Relaxed structures from a DFT study of the reaction Si-O + HBr → Si-Br + H-O of one molecule with one Si-O bond in amorphous HfSiO4

They can include metastable forms, forms that only their symmetry keeps from distorting, and reference structures, such as a clean host or a free molecule. Many lattices were held, and may come from another functional. Learned potentials proposed many of the starting structures, and made any amorphous part.

A cell of the film with the gas or its products, at a minimum along the reaction's path (1 Br, 1 H, 18 Hf, 72 O and 18 Si atoms), relaxed in r2SCAN+rVV10:
110
Lattice="11.2157 -0.1662 -0.1465 -0.1664 11.2739 -0.4924 -0.1392 -0.4889 11.7162" pbc="T T T"
O 2.526 9.409 -0.368
O 4.873 0.508 -0.081
O 0.036 6.39 -0.11
O 6.966 9.005 -0.142
Si 8.037 10.31 -0.097
Si 9.208 3.028 0.041
O 8.527 6.749 -0.023
O 5.741 5.037 0.302
Si 2.241 2.1 0.368
O 1.106 3.224 0.429
O 7.667 3.458 0.369
Hf 6.074 7.159 0.367
O 9.533 10.179 0.464
O 4.429 7.835 1.012
O 7.489 0.258 1.136
Hf 0.184 4.802 1.059
O 0.927 8.362 1.127
O 9.889 2.908 1.528
Si 8.734 6.706 1.579
Hf 2.899 8.991 1.56
O 5.693 2.544 1.84
Hf 10.749 9.4 1.766
Hf 5.724 0.629 1.922
O 2.621 1.758 1.936
O 3.795 10.822 1.892
O 7.211 6.279 2.022
O 1.594 5.675 2.111
O 9.788 5.564 2.156
O 9.344 8.031 2.217
O 1.333 10.648 2.243
Hf 6.31 4.311 2.321
Br 6.559 9.202 2.762
Si 2.698 0.492 2.906
O 2.669 7.957 3.236
O 4.826 4.766 3.444
Si 1.844 6.602 3.402
Hf 9.784 2.51 3.577
O 10.43 9.881 3.688
O 7.712 3.985 3.793
Si 10.316 5.691 3.779
O 5.851 0.659 3.916
O 10.838 4.206 3.949
O 0.306 7.009 3.904
O -0.027 1.456 3.967
H 5.74 9.12 3.962
O 8.371 1.267 4.149
O 2.723 0.747 4.479
O 2.546 5.696 4.536
O 9.316 6.463 4.74
Si 4.091 5.312 4.765
Si 6.987 1.045 4.969
Hf 10.16 8.333 5.013
Hf 0.931 0.089 5.079
O 4.94 6.645 5.162
O 8.342 8.996 5.309
O 1.041 9.422 5.343
Si 7.521 3.772 5.422
O 6.607 2.469 5.685
O 5.667 9.091 5.757
O 9.076 3.391 5.88
O 4.061 4.229 5.959
Si 7.167 9.721 6.105
O 7.192 -0.006 6.197
O 6.979 4.958 6.346
Si 4.932 7.756 6.307
O 0.721 6.755 6.681
O 0.932 0.977 6.794
O 3.444 7.934 6.909
O 10.482 8.619 7.015
Hf 1.476 8.623 7.077
O 0.083 4.144 7.278
Si 9.74 3.567 7.381
Si 3.637 4.182 7.513
O 5.785 7.277 7.633
Si 0.811 5.536 7.715
O 7.456 9.424 7.687
O 2.462 5.326 7.875
O 3.115 2.766 7.951
O 1.821 10.409 8.07
O 9.485 2.185 8.185
O 9.016 4.806 8.181
Hf 6.873 5.535 8.23
Hf 1.952 1.223 8.427
O 4.807 4.942 8.374
Hf 9.443 9.082 8.645
O 10.199 -0.338 8.984
O 8.085 7.113 8.991
O 2.008 8.101 9.033
Hf 3.758 6.829 9.053
O 0.232 5.909 9.18
Si 10.191 1.234 9.324
O 3.841 0.611 9.381
Hf 6.484 8.517 9.372
O 4.527 8.904 9.365
O 0.498 1.936 9.526
Hf 2.884 10.096 9.809
O 7.201 4.409 9.864
Hf 9.571 5.771 10.033
O 10.417 7.893 9.954
O 7.959 9.881 9.991
O 5.659 6.685 10.073
O 5.734 2.294 10.324
O 2.788 6.219 10.581
Si 4.487 1.337 10.687
O 9.323 1.334 10.73
Hf 1.107 7.319 10.774
Si 6.437 3.575 10.992
O 9.733 3.852 11.072
O 1.862 0.238 11.256
O 3.398 2.322 11.382

A cell of the film with the gas or its products, at a minimum along the reaction's path (1 Br, 1 H, 18 Hf, 72 O and 18 Si atoms), relaxed in r2SCAN+rVV10:
110
Lattice="11.2157 -0.1662 -0.1465 -0.1664 11.2739 -0.4924 -0.1392 -0.4889 11.7162" pbc="T T T"
O 2.513 9.43 -0.365
O 6.93 9.039 -0.209
O 0.023 6.408 -0.105
Si 8.031 10.315 -0.116
Si 9.202 3.032 0.042
O 8.542 6.803 0.011
Si 2.233 2.129 0.335
O 5.748 5.065 0.316
O 1.107 3.262 0.373
O 7.667 3.476 0.382
Hf 6.075 7.22 0.436
O 9.515 10.137 0.462
O 4.33 7.759 0.919
O 7.51 0.293 1.087
Hf 0.182 4.812 1.054
O 0.94 8.366 1.139
O 9.899 2.901 1.521
Si 8.735 6.719 1.618
Hf 2.916 8.991 1.566
O 5.712 2.507 1.83
Hf 10.747 9.398 1.772
O 3.764 10.857 1.842
Hf 5.747 0.581 1.923
O 2.557 1.784 1.908
O 7.219 6.259 2.045
O 1.603 5.673 2.099
O 9.791 5.559 2.166
O 1.315 10.665 2.241
Hf 6.304 4.283 2.308
O 9.374 8.018 2.291
Br 6.337 9.147 2.68
Si 2.675 0.518 2.871
O 2.688 7.945 3.24
O 4.808 4.693 3.443
Si 1.857 6.592 3.393
Hf 9.779 2.509 3.575
O 10.466 9.89 3.696
O 7.707 3.975 3.791
Si 10.328 5.68 3.786
O 5.829 0.676 3.915
O 10.85 4.193 3.945
O 0.323 6.997 3.906
O -0.035 1.463 4.001
O 8.365 1.259 4.152
O 2.729 0.777 4.444
O 2.538 5.664 4.525
H 5.727 9.005 4.547
Si 4.069 5.24 4.755
O 9.345 6.451 4.765
Si 6.972 1.054 4.953
Hf 10.22 8.319 4.992
Hf 0.959 0.098 5.08
O 4.932 6.572 5.153
O 8.397 9.017 5.258
O 1.077 9.419 5.339
Si 7.52 3.774 5.42
O 5.742 8.983 5.599
O 6.612 2.468 5.697
O 9.078 3.403 5.872
O 4.032 4.188 5.973
Si 7.26 9.736 6.074
O 7.142 -0.023 6.176
O 6.975 4.956 6.349
Si 4.922 7.672 6.292
O 0.734 6.769 6.683
O 0.985 0.969 6.806
O 3.465 7.984 6.86
O 10.494 8.632 7.001
Hf 1.488 8.637 7.089
O 0.079 4.162 7.28
Si 9.737 3.578 7.376
Si 3.627 4.184 7.534
O 5.816 7.292 7.595
O 7.436 9.423 7.645
Si 0.807 5.552 7.724
O 2.461 5.341 7.885
O 3.105 2.782 8.01
O 1.829 10.406 8.091
O 9.466 2.189 8.163
O 9.008 4.81 8.182
Hf 6.886 5.538 8.234
O 4.811 4.959 8.368
Hf 1.953 1.224 8.469
Hf 9.456 9.083 8.642
O 10.187 -0.327 8.962
O 8.094 7.123 8.982
O 2.033 8.086 9.033
Hf 3.757 6.809 9.109
O 0.21 5.928 9.181
Si 10.171 1.245 9.309
O 4.529 8.898 9.347
O 3.868 0.616 9.374
Hf 6.483 8.517 9.37
O 0.471 1.961 9.512
Hf 2.909 10.104 9.818
O 7.22 4.437 9.883
O 10.432 7.924 9.953
O 7.977 9.882 9.964
Hf 9.557 5.773 10.054
O 5.665 6.697 10.091
O 5.745 2.321 10.329
O 2.746 6.184 10.586
Si 4.505 1.347 10.685
O 9.304 1.349 10.715
Hf 1.099 7.336 10.781
Si 6.439 3.605 11.005
O 9.721 3.865 11.078
O 1.861 0.277 11.2
O 3.413 2.333 11.375
O 4.738 0.017 11.623

A cell of the film after the reaction (1 Br, 1 H, 18 Hf, 72 O and 18 Si atoms), relaxed in r2SCAN+rVV10:
110
Lattice="11.2157 -0.1662 -0.1465 -0.1664 11.2739 -0.4924 -0.1392 -0.4889 11.7162" pbc="T T T"
O 2.521 9.452 -0.395
O 0.088 6.37 -0.19
O 8.559 6.764 -0.074
O 6.998 8.954 -0.129
Si 8.066 10.245 -0.069
Si 9.177 3.067 0.001
Hf 6.071 7.13 0.235
Si 2.264 2.118 0.277
O 5.69 5.011 0.268
O 1.155 3.261 0.369
O 7.647 3.495 0.375
O 9.577 10.175 0.471
Hf 0.178 4.804 0.999
O 4.547 7.963 0.994
O 0.937 8.349 1.074
O 7.488 0.177 1.16
O 9.924 2.93 1.457
Si 8.702 6.749 1.535
Hf 2.914 8.98 1.542
O 2.584 1.684 1.83
Hf 10.765 9.366 1.779
Hf 5.736 0.611 1.9
O 7.16 6.343 1.933
O 3.813 10.816 1.877
O 5.722 2.523 1.994
O 9.758 5.605 2.108
O 1.586 5.65 2.057
O 9.274 8.073 2.212
O 1.351 10.61 2.226
Hf 6.254 4.36 2.337
Si 2.692 0.47 2.861
O 2.634 7.907 3.173
Si 1.824 6.553 3.366
Hf 9.854 2.542 3.505
O 4.838 4.732 3.582
O 7.742 4.053 3.708
Si 10.288 5.733 3.727
O 10.442 9.915 3.693
O 0.291 7.034 3.839
O 6.05 0.257 3.862
O 10.842 4.258 3.894
Br 5.606 8.102 3.949
O 8.438 1.276 3.964
O 0.042 1.504 3.973
O 2.748 0.765 4.427
O 2.474 5.594 4.484
O 9.316 6.492 4.726
Si 7.112 0.971 4.824
Si 3.943 5.072 4.89
Hf 10.163 8.359 5.011
Hf 0.968 0.138 5.112
Si 7.509 3.727 5.312
O 8.311 9 5.28
O 1.067 9.459 5.301
O 6.575 2.408 5.401
H 5.132 10.115 5.676
O 9.06 3.343 5.793
O 4.659 6.176 5.792
O 3.764 3.847 5.947
Si 4.976 7.736 6.128
O 7.449 0.118 6.181
Si 7.33 9.867 6.173
O 6.964 4.835 6.314
O 5.635 9.552 6.294
O 0.738 6.801 6.617
O 1.029 0.99 6.847
O 3.518 8.152 6.766
Hf 1.56 8.645 7.007
O 10.5 8.679 6.99
O 0.048 4.19 7.182
Si 9.716 3.579 7.299
Si 3.571 4.104 7.538
O 5.946 7.387 7.477
Si 0.803 5.563 7.638
O 7.673 9.515 7.715
O 2.451 5.335 7.813
O 9.441 2.196 8.102
O 8.998 4.813 8.118
O 1.829 10.383 8.076
O 3.058 2.785 8.229
Hf 6.868 5.542 8.152
O 4.801 4.926 8.27
Hf 1.908 1.205 8.587
Hf 9.565 9.157 8.674
O 10.293 -0.259 9
Hf 3.796 6.815 8.955
O 8.135 7.111 8.965
O 2.076 8.073 8.97
O 0.235 5.935 9.107
O 3.918 0.562 9.34
Si 10.155 1.32 9.293
Hf 6.569 8.52 9.283
O 4.592 8.873 9.336
O 0.42 2.105 9.514
Hf 2.959 10.049 9.749
O 7.169 4.425 9.826
O 5.711 6.671 9.927
Hf 9.59 5.788 9.973
O 10.489 7.909 9.953
O 8.018 9.849 10.021
O 5.79 2.257 10.303
O 2.892 6.255 10.539
Si 4.533 1.309 10.646
O 9.235 1.382 10.668
Hf 1.151 7.317 10.729
O 1.874 0.339 11.024
Si 6.429 3.578 10.96
O 9.708 3.88 11.023
O 3.47 2.313 11.362
O 4.762 0.007 11.626

A cell of the film with the gas or its products, at a minimum along the reaction's path (1 Br, 1 H, 18 Hf, 72 O and 18 Si atoms), relaxed in r2SCAN+rVV10:
110
Lattice="11.2157 -0.1662 -0.1465 -0.1664 11.2739 -0.4924 -0.1392 -0.4889 11.7162" pbc="T T T"
O 2.476 9.611 -0.393
O 6.732 9.084 -0.237
Si 7.981 10.167 -0.155
O -0.047 6.589 -0.134
Si 9.192 3.178 -0.023
O 8.494 6.924 0.039
Si 2.389 2.316 0.194
O 1.286 3.474 0.29
O 5.705 5.075 0.268
Hf 6.056 7.192 0.29
O 7.665 3.592 0.382
O 9.293 9.567 0.49
Br 10.965 0.39 0.753
Hf 0.185 4.952 0.954
O 7.636 0.226 1.06
O 4.553 8.022 1.097
O 0.912 8.503 1.099
O 9.967 3.062 1.425
Hf 2.924 9.099 1.535
H 0.69 1.433 1.558
O 2.561 1.772 1.749
Si 8.696 6.858 1.658
Hf 5.847 0.646 1.781
Hf 10.782 9.488 1.813
O 3.881 10.942 1.782
O 5.76 2.547 1.929
O 7.142 6.447 2.04
O 9.77 5.668 2.125
O 1.547 5.789 2.069
Hf 6.288 4.387 2.293
O 1.496 10.67 2.357
O 9.332 8.088 2.516
Si 2.802 0.6 2.84
O 2.648 8.021 3.162
O 4.805 4.776 3.442
Si 1.812 6.688 3.379
Hf 9.89 2.545 3.514
O 6.163 0.265 3.709
O 7.719 4.059 3.692
Si 10.324 5.72 3.748
O 10.617 9.92 3.785
O 0.097 1.526 3.92
O 10.891 4.252 3.887
O 0.281 7.071 3.919
O 8.516 1.263 4.072
O 2.859 1.024 4.367
O 2.519 5.756 4.485
Si 4.053 5.352 4.747
O 9.269 6.381 4.737
Si 7.103 0.953 4.806
Hf 9.802 8.354 4.799
Hf 1.154 0.185 5.101
O 4.907 6.688 5.122
O 7.99 8.931 5.053
Si 7.473 3.739 5.293
O 1.611 9.68 5.332
O 6.567 2.4 5.366
O 9.036 3.427 5.77
O 5.458 9.228 5.819
O 3.965 4.275 5.95
Si 6.991 9.753 6.005
O 7.246 0.041 6.149
O 6.872 4.835 6.297
Si 4.847 7.808 6.262
O 0.664 6.849 6.712
O 10.4 8.818 6.704
O 1.03 1.084 6.807
O 3.378 7.86 6.93
Hf 1.431 8.726 6.979
O 0.016 4.239 7.211
Si 9.674 3.657 7.279
Si 3.568 4.226 7.511
O 5.784 7.301 7.539
O 7.449 9.449 7.56
Si 0.75 5.609 7.71
O 2.395 5.365 7.897
O 9.368 2.266 8.049
O 3.073 2.828 8.021
O 8.949 4.888 8.091
Hf 6.819 5.552 8.142
O 1.752 10.474 8.085
O 4.762 4.982 8.346
Hf 1.913 1.288 8.532
Hf 9.416 9.193 8.454
O 10.115 -0.216 8.921
O 8.038 7.142 8.931
Hf 3.698 6.885 9
O 1.994 8.196 8.987
Si 10.076 1.371 9.216
O 0.167 5.948 9.184
O 4.509 8.948 9.248
O 3.955 0.652 9.255
Hf 6.458 8.534 9.264
O 0.361 2.098 9.456
O 10.413 8.024 9.75
Hf 2.926 10.153 9.709
O 7.221 4.564 9.88
O 7.992 9.812 9.936
Hf 9.501 5.892 9.986
O 5.599 6.729 9.995
O 5.88 2.344 10.223
Si 4.618 1.378 10.547
O 9.171 1.522 10.6
O 2.742 6.387 10.607
Hf 1.056 7.484 10.72
O 1.984 0.561 10.918
Si 6.454 3.661 10.952
O 9.715 3.996 11.001
O 3.632 2.439 11.32
O 4.85 0.077 11.52

A cell of the film with the gas or its products, at a minimum along the reaction's path (1 Br, 1 H, 18 Hf, 72 O and 18 Si atoms), relaxed in r2SCAN+rVV10:
110
Lattice="11.2157 -0.1662 -0.1465 -0.1664 11.2739 -0.4924 -0.1392 -0.4889 11.7162" pbc="T T T"
O 2.486 9.621 -0.378
O 6.744 9.082 -0.272
Si 8.017 10.151 -0.17
Si 9.164 3.254 -0.101
O -0.1 6.664 -0.111
O 8.451 6.916 0.026
O 5.664 5.108 0.247
O 7.631 3.627 0.31
Hf 6.024 7.219 0.287
O 1.235 3.509 0.428
O 9.311 9.484 0.441
Si 2.338 2.383 0.488
Hf 0.103 5.017 0.977
O 7.627 0.185 1.059
O 4.54 8.075 1.112
O 0.906 8.563 1.093
Br 10.78 0.647 1.216
O 9.911 3.246 1.346
Si 8.655 6.911 1.649
Hf 2.908 9.135 1.576
Hf 5.862 0.646 1.798
Hf 10.761 9.529 1.809
O 3.89 10.968 1.816
O 5.789 2.554 1.902
O 2.663 1.902 1.999
O 7.101 6.491 2.032
O 9.725 5.729 2.123
O 1.505 5.841 2.056
Hf 6.285 4.408 2.284
O 1.52 10.701 2.404
O 9.284 8.132 2.534
Si 2.843 0.618 2.962
O 2.589 8.045 3.183
Hf 10.036 2.382 3.34
O 4.777 4.81 3.399
Si 1.766 6.699 3.39
O 6.223 0.271 3.705
O 7.676 4.117 3.688
Si 10.266 5.671 3.742
O 10.825 4.193 3.777
O 10.667 9.868 3.814
O 8.583 1.281 4.041
O 0.231 7.026 3.956
O 0.234 1.574 4.184
O 2.948 0.91 4.516
O 2.498 5.761 4.473
Si 4.043 5.382 4.715
Si 7.177 0.963 4.79
O 9.235 6.337 4.754
Hf 9.772 8.311 4.782
O 4.881 6.727 5.098
O 7.958 8.885 5.051
Hf 1.201 0.088 5.154
Si 7.501 3.758 5.28
O 6.624 2.395 5.353
O 1.714 9.625 5.424
O 9.034 3.476 5.808
O 5.438 9.258 5.835
O 3.976 4.299 5.915
Si 6.988 9.751 5.993
O 7.311 0.03 6.121
O 6.853 4.839 6.28
Si 4.828 7.825 6.261
O 10.396 8.823 6.679
O 0.966 1.013 6.844
O 0.659 6.845 6.757
O 3.373 7.842 6.963
Hf 1.392 8.715 7.057
O 0.039 4.233 7.24
Si 9.684 3.682 7.288
Si 3.584 4.222 7.472
O 5.79 7.307 7.52
O 7.45 9.464 7.55
Si 0.768 5.598 7.742
O 3.09 2.808 7.948
O 2.41 5.345 7.903
O 9.431 2.293 8.077
O 8.968 4.925 8.094
Hf 6.827 5.56 8.105
O 1.672 10.485 8.229
O 4.768 4.974 8.322
Hf 9.42 9.21 8.436
Hf 1.891 1.302 8.477
O 10.12 -0.205 8.921
O 8.048 7.163 8.918
Hf 3.718 6.851 8.991
O 2.041 8.187 9.015
Si 10.095 1.374 9.24
O 0.209 5.937 9.225
O 4.532 8.958 9.214
Hf 6.484 8.533 9.252
O 3.788 0.685 9.379
O 0.41 2.026 9.554
O 10.46 8.044 9.694
Hf 2.986 10.092 9.727
O 7.16 4.532 9.813
O 8.006 9.819 9.92
Hf 9.507 5.943 9.969
O 5.598 6.737 9.982
O 5.752 2.37 10.244
Si 4.534 1.393 10.635
O 9.168 1.538 10.596
O 2.76 6.379 10.616
Hf 1.074 7.475 10.74
Si 6.39 3.689 10.922
O 9.713 4.043 10.896
O 1.872 0.489 11.301
O 3.514 2.391 11.419
H 0.998 0.12 11.541
O 4.805 0.057 11.537

A cell of the film with the gas or its products, at a minimum along the reaction's path (1 Br, 1 H, 18 Hf, 72 O and 18 Si atoms), relaxed in r2SCAN+rVV10:
110
Lattice="11.2157 -0.1662 -0.1465 -0.1664 11.2739 -0.4924 -0.1392 -0.4889 11.7162" pbc="T T T"
O 6.843 9.095 -0.207
Si 7.982 10.313 -0.198
O 4.927 0.434 -0.061
O -0.006 6.688 -0.118
Si 9.169 3.242 0.04
O 8.494 6.935 0.026
Hf 6.048 7.254 0.316
O 7.61 3.59 0.401
O 5.681 5.144 0.358
O 9.428 10.001 0.375
Br 0.326 0.921 0.811
O 1.324 3.722 0.815
O 7.566 0.329 1.032
Si 2.092 2.374 0.965
O 0.938 8.681 1.021
Hf 0.074 5.161 1.117
O 4.538 8.104 1.085
O 9.876 3.13 1.518
Hf 2.923 9.206 1.496
Si 8.676 6.963 1.644
Hf 10.771 9.654 1.743
Hf 5.83 0.694 1.865
O 5.738 2.602 1.954
O 1.556 6.056 2.031
O 3.889 10.977 1.975
O 7.133 6.548 2.063
O 9.704 5.775 2.211
Hf 6.296 4.435 2.34
O 9.382 8.232 2.331
O 2.761 1.953 2.363
O 1.493 10.741 2.473
Si 2.867 0.568 3.211
O 2.667 8.202 3.193
O 4.732 4.745 3.395
Si 1.839 6.858 3.378
Hf 9.9 2.644 3.579
O 10.375 10.178 3.639
O 6.234 0.277 3.758
O 7.71 4.099 3.754
Si 10.311 5.853 3.82
O 10.896 4.385 3.89
O 0.285 7.188 3.909
O 0.165 1.689 3.999
O 8.57 1.314 4.143
O 2.547 5.894 4.459
Si 4.04 5.352 4.718
O 2.841 0.77 4.782
O 9.313 6.574 4.803
Si 7.168 0.945 4.873
Hf 10.101 8.51 4.863
Hf 0.921 0.184 5.138
O 5.035 6.594 5.071
O 8.237 9.05 5.068
O 0.971 9.448 5.169
Si 7.48 3.729 5.344
O 6.594 2.383 5.422
O 9.06 3.457 5.806
O 5.626 9.11 5.761
O 3.896 4.264 5.905
Si 7.131 9.714 5.994
O 7.27 0.028 6.213
Si 4.996 7.706 6.219
O 6.875 4.797 6.358
O 0.72 6.778 6.654
O 3.484 7.732 6.81
Hf 1.597 8.625 6.833
O 0.688 0.937 6.895
O 10.486 8.779 6.857
O 0.027 4.22 7.243
Si 9.687 3.673 7.325
Si 3.533 4.132 7.476
O 5.863 7.2 7.532
O 2.386 10.368 7.458
O 7.529 9.355 7.556
Si 0.771 5.59 7.71
O 2.999 2.713 7.906
O 2.398 5.293 7.913
O 9.4 2.308 8.122
O 8.964 4.89 8.157
Hf 6.834 5.463 8.211
O 4.734 4.889 8.32
Hf 1.867 1.114 8.43
Hf 9.474 9.248 8.491
O 10.018 -0.145 8.935
O 1.997 8.165 8.869
Hf 3.751 6.772 8.954
O 8.051 7.075 9.008
O 4.587 8.79 9.141
O 0.203 5.983 9.175
Si 10.11 1.419 9.286
Hf 6.544 8.463 9.252
O 3.826 0.628 9.418
O 0.438 2.041 9.543
Hf 3.018 9.984 9.457
O 7.072 4.315 9.835
O 10.412 8.029 9.811
O 1.334 -0.382 9.925
O 7.928 9.881 9.891
Hf 9.572 5.964 10
O 5.637 6.652 10.012
O 5.423 2.403 10.57
O 2.769 6.403 10.565
H 0.793 -0.117 10.682
O 9.21 1.585 10.673
Hf 1.104 7.547 10.69
Si 4.344 1.247 10.807
Si 6.317 3.631 11.049
O 9.712 4.075 11.1
O 2.46 9.147 11.218
O 3.008 1.858 11.493

A cell of the film after the reaction (1 Br, 1 H, 18 Hf, 72 O and 18 Si atoms), relaxed in r2SCAN+rVV10:
110
Lattice="11.2157 -0.1662 -0.1465 -0.1664 11.2739 -0.4924 -0.1392 -0.4889 11.7162" pbc="T T T"
O 0.065 6.52 -0.218
O 6.961 8.941 -0.172
Si 7.985 10.259 -0.179
O 4.69 0.481 0.048
Si 9.225 3.074 0.014
O 8.458 6.642 -0.04
O 3.357 2.806 0.162
O 7.654 3.437 0.276
O 5.747 5.021 0.298
Hf 6.06 7.135 0.298
O 9.485 10.25 0.374
Br 0.767 0.977 0.65
O 0.874 8.664 0.922
O 7.386 0.193 1.022
Hf 0.144 5.091 1.117
O 4.528 7.869 1.139
Si 2.324 2.443 1.333
O 9.858 2.955 1.511
Hf 2.907 8.966 1.497
O 1.413 3.673 1.621
Si 8.688 6.818 1.552
Hf 10.736 9.6 1.716
Hf 5.718 0.615 1.924
O 5.809 2.531 1.931
O 1.549 6.224 1.927
O 7.169 6.432 2.05
O 9.352 8.161 2.087
O 3.93 10.645 2.095
O 9.762 5.684 2.164
Hf 6.358 4.351 2.291
O 3.096 1.7 2.54
O 1.468 10.622 2.489
Si 2.943 0.277 3.333
O 4.81 4.73 3.346
O 2.627 8.184 3.313
Si 1.82 6.818 3.381
Hf 9.903 2.554 3.532
O 10.33 10.004 3.638
O 7.776 4.002 3.716
O 6.179 0.283 3.822
O 0.165 1.557 3.844
Si 10.302 5.763 3.801
O 10.883 4.299 3.9
O 0.261 7.109 3.915
O 8.581 1.23 4.138
O 2.552 5.763 4.349
Si 4.081 5.349 4.639
O 9.281 6.49 4.756
O 2.821 0.49 4.901
Si 7.185 0.903 4.902
O 5.004 6.63 5.021
Hf 10.114 8.387 4.961
Hf 0.821 0.102 5.075
O 8.272 8.98 5.101
Si 7.521 3.689 5.316
O 0.904 9.423 5.251
O 6.632 2.35 5.453
O 9.083 3.377 5.803
O 3.97 4.274 5.841
O 5.682 9.113 5.776
Si 7.197 9.674 6.044
O 7.341 -0.012 6.238
Si 4.986 7.729 6.189
O 6.906 4.81 6.266
O 0.78 6.745 6.548
O 3.467 7.846 6.719
O 0.591 1.026 6.758
Hf 1.587 8.597 6.875
O 10.474 8.596 6.96
O 0.064 4.185 7.204
Si 9.723 3.622 7.3
Si 3.58 4.145 7.394
O 5.791 7.177 7.527
Si 0.789 5.577 7.635
O 7.595 9.287 7.593
O 2.137 10.442 7.654
O 3.086 2.686 7.752
O 2.417 5.266 7.852
O 8.967 4.83 8.095
Hf 6.815 5.411 8.144
Hf 1.864 1.203 8.217
O 9.492 2.298 8.172
O 4.742 4.851 8.303
Hf 9.613 9.186 8.631
O 10.035 -0.203 8.791
O 2.089 8.071 8.836
Hf 3.716 6.732 9.007
O 7.944 6.931 8.999
O 0.182 6.028 9.056
Hf 6.545 8.415 9.229
O 4.577 8.921 9.165
Si 10.167 1.308 9.262
O 0.531 1.846 9.53
Hf 2.922 9.951 9.565
O 7.062 4.211 9.739
O 0.543 9.696 9.71
O 3.291 0.752 9.779
O 7.949 9.806 9.908
Hf 9.533 5.796 9.972
O 5.553 6.651 10.028
O 10.127 7.749 10.002
H 0.3 10.357 10.38
O 5.406 2.28 10.478
O 2.681 6.347 10.55
Hf 0.978 7.581 10.607
O 9.312 1.395 10.675
Si 4.179 1.364 10.99
Si 6.343 3.498 10.962
O 9.847 3.873 11.094
O 2.576 8.999 11.251
